Si(100)-(2×1), with one F on each dimer atom, etch step (*Ge)(*Si)SiF2 + F2(g) → (*Ge)SiF3 + *SiF (F2 breaking the Si-Si back bond; once the site has reacted with 1 F2; Ge in place of one of the site's Si neighbours), 1.18 nm² cell / r2SCAN+rVV10 / ΔZPE of reaction, from isolated reactants to product 0.08 eV